First-principles data

r2SCAN gives BaCuSn3 (space group I4mm) a ΔE$_f$ of -0.42 eV per atom.

r2SCAN gives MnPt$_3$Si (space group P4/nmm) a site magnetic moment (max.) of 4.03 Bohr magnetons, a magnetic polarization J of 0.00 T, a modulus of the electron spin polarization P(E$_F$) of 0.0 % and a FM stabilisation energy against the most favourable competing order of -139 meV per magnetic atom.

r2SCAN predicts that Ca$_2$N$_2$Sn (space group Cmce) has a total magnetic moment per atom of 0.00 μB per atom.

r2SCAN gives Br$_6$K$_2$Os (space group C2/m) a total magnetic moment per atom of 0.00 μB per atom.

a learned potential, on a structure that the potential relaxed and DFT didn't gives Li4SbO5 (space group P-1) a volume after relaxation with a machine-learning interatomic potential instead of DFT of 9.81 Å^3/atom, an energy of formation ΔE$_f$ from a machine-learned interatomic potential at the geometry optimized with that potential rather than DFT of -1.969 eV per atom and a MLP-predicted formation energy with respect to competing phases for a structure relaxed by the MLP only, without DFT of 62 meV atom⁻¹.

r²SCAN+U gives Ba$_2$MnO$_5$Sc (space group Pnma) a ΔE$_f$ of -3.03 eV per atom.

r2SCAN predicts that ReNiOs2 (space group Cmcm) has a ΔE$_f$ of 0.01 eV per atom.

r²SCAN+U fit to orders gives Ac$_2$MnNiO$_6$ (space group Fm$\bar{3}$m) (transition: Curie) a Curie-Weiss temperature from energy mapping of 461 K, a magnon bandwidth from energy mapping of 264 meV and a magnon stiffness by total-energy mapping analysis of 184 meV Å².

r2SCAN predicts that AgHf$_2$ (space group I4/mmm) has a ΔE$_f$ of -0.10 eV per atom.

r2SCAN predicts that LaO$_3$Pt (space group P2$_1$/c) has a volume per atom of 13.6 Å^3/atom.

HSE06 with spin-orbit coupling gives AuBiRa$_2$ (space group Fm$\bar{3}$m) an energy gap E$_g$ from HSE06 with spin-orbit interaction of 0.72 eV and an E$_{inv}$ (HSE06, negative for inverted bands) of 1.22 eV.

r2SCAN predicts that CsF$_7$Te (space group R3) has a volume per atom of 17.0 Å^3/atom.

PBE gives MnNiO$_6$Tl$_2$ (space group Fm$\bar{3}$m) a ΔE$_f$ of -0.73 eV per atom.

an independent-particle absorption spectrum (r²SCAN+rVV10, shifted to HSE06's gap) gives Sc4I3Cl3 (space group Cm) (gap: HSE06, wavelength: 589, thickness: 500) a computed energy of the absorption threshold above the fundamental gap of 0.20 eV, a polarization anisotropy of the absorption onset of 0.28 eV, an optical absorption coefficient α at 589 nm of 17.27 per μm, a theoretical maximum solar cell efficiency for a film 500 nm thick of 23.9 %, a real part of the complex refractive index at 589 nm of 1.92 and a birefringence at 589 nm of 0.255.

r2SCAN gives YRhSi (space group Pnma) a total magnetic moment per atom of 0.00 μB per atom.

r²SCAN+rVV10 predicts that Li8Sb2Se (space group I4/mmm) has a computed energy band gap of 1.33 eV.

r2SCAN gives Rh7Al6 (space group R-3m) a ΔE$_f$ of -1.02 eV per atom.

r²SCAN linear response, Monte Carlo predicts that ordered Rb$_{0.5}$K$_{0.5}$FeF$_3$ (space group I422) (transition: Néel) has a Néel temperature from linear-response theory of 135 K.

r²SCAN+rVV10 predicts that HgAuI3 (space group Cc) has a ΔE$_f$ of -0.17 eV per atom.

r²SCAN+U predicts that FeMo$_2$O$_4$ (space group I4$_1$/amd) has a computed energy band gap of 2.54 eV.

PBE predicts that LuNi$_3$Si$_5$Sr (space group Ima2) has a total magnetic moment per atom of 0.00 μB per atom.

HSE06 predicts that Cu$_5$LuS$_4$ (space group P2$_1$/m) has a total magnetic moment per atom of 0.00 μB per atom.

r²SCAN+rVV10 predicts that CoKNiSe$_2$ (space group C222) has a total magnetic moment per atom of 0.00 μB per atom.

r2SCAN predicts that FH$_3$Si (space group Cmc2$_1$) has a volume per atom of 14.4 Å^3/atom.

r2SCAN gives Hg$_{13}$Li$_2$Mn$_2$O$_3$ (space group P$\bar{1}$) a total magnetic moment per atom of 0.00 μB per atom.

an optimally tuned hybrid (PBE-based, with a spin-orbit correction) predicts that AgCsH$_2$ (space group Fd$\bar{3}$m) has an offset of the lowest direct gap above the band gap, calculated with the optimally tuned hybrid of 0.00 eV.

r2SCAN gives BCuZr (space group Pmmm) a volume per atom of 13.0 Å^3/atom.

r²SCAN+rVV10 predicts that Rb2ZrF6 (space group P-3m1) has a ΔE$_f$ of -3.71 eV per atom.

PBE0 predicts that rutile F$_2$Pd (space group P4$_2$/mnm) has a total magnetic moment per atom of 0.00 μB per atom.

r2SCAN predicts that Cs$_3$F$_6$La (space group R$\bar{3}$) has a computed minimum direct band gap of 6.61 eV.

r²SCAN+rVV10 gives AuPrSb$_2$ (space group P4/nmm) a volume per atom of 25.5 Å^3/atom.

r2SCAN gives Ac$_2$S$_4$Sr (space group Cc) a ΔE$_f$ of -2.53 eV per atom.